- NH$_2$NH* → NHNH* + H* on Ru(0001) already carrying 11.8 × 10¹⁴ O adatoms/cm², supercell area of 1.02 nm²: optB88-vdW//rev-vdW-DF2 (remark: the same calculation in rev-vdW-DF2 missed its lab check on clean surfaces' barriers) activation barrier relative to the adsorbed reactant 1.69 eV, activation barrier for the back reaction starting from separately adsorbed products 0.64 eV, ΔΔE_TS (covered − clean, each vs. gas phase) 1.04 eV
- free-standing (001) slab of tetragonal (P42/nmc) Hf$_{0.5}$Zr$_{0.5}$O$_2$ with 8 cation layers, Miller indices referred to a 3.6 × 3.6 × 5.2 Å cell, alternating Hf and Zr planes, 2 O each replaced by 2 F per surface per 26 Å² cell: r²SCAN+rVV10 (remark: not checked against measurements; the film left that phase as it relaxed, and what it became depends on the search) CN_eff (cation layer 1 from the surface, two-face average) 7.65, CN_eff (cation layer 2 from the surface, two-face average) 6.75, CN_eff (cation layer 3 from the surface, two-face average) 7.25, CN_eff (cation layer 4 from the surface, two-face average) 7.1
- clean c-TaN(100) substrate, distorted, after BF$_3$ adsorption, adsorbed without dissociation, 0.65/nm²: vdW-DF2 (remark: the thin slab distorts; the surface is metastable, as it has a lower form) length of the shortest adsorbate-to-surface B-N bond 1.50 angstrom
- cleavage of chlorine from surface-bound WCl$_4$, with WCl$_3$ and Cl both staying adsorbed, on tetragonal WSi$_2$(112) terminated by silicon: harmonic transition-state theory on rev-vdW-DF2 (remark: this method missed its lab check on barriers; no saddle, as the path falls straight to the products; a reactant or product has no intact minimum) log10 of the reverse rate constant in s⁻¹ at 300 °C, per site at unit coverages -4.6
- reaction Ti(N(CH3)2)(NH3)(Cp)* → Ti(HN(CH3)2)(NH2)(Cp)* on N/Ti-terminated TiN(100): rev-vdW-DF2 (remark: this method missed its lab check; further bonds break past the saddle) activation barrier relative to the adsorbed reactant 1.03 eV
- O⁻ + TaOF⁺ ion-pair channel of gas-phase TaO$_2$F under electron impact: r²SCAN-D4//ωB97X-D3(BJ) (remark: not checked against measurements) 0 K thermochemical threshold energy 13.53 eV
- a-C:H network whose H atomic fraction is 36% (represented by C$_{96}$H$_{54}$), one HCl molecule, most stable site in a single supercell, center 2.78 Å from the nearest unperturbed host atom, shortest guest–host distance d(H–C) = 2.22 Å, static: r²SCAN+rVV10 (remark: the glass is a bond-switching model; for the intact gas, which may also react with the glass) net AIM charge on the molecule -0.04 e, molecular bond length 1.309 angstrom, Δr$_{max}$ of the host atoms 0.03 angstrom, deformation energy of the glass 0.01 eV
- an isolated pair of neutral Ba and La atoms, lowest electronic state found, head-on collision, by centre-of-mass energy: scalar-relativistic Hartree-Fock (remark: not checked against measurements) minimum approach distance at an energy of 1 eV 2.754 angstrom, minimum approach distance at an energy of 3 eV 2.445 angstrom, minimum approach distance at an energy of 10 eV 2.083 angstrom, minimum approach distance at an energy of 30 eV 1.753 angstrom, minimum approach distance at an energy of 100 eV 1.389 angstrom, minimum approach distance at an energy of 300 eV 1.050 angstrom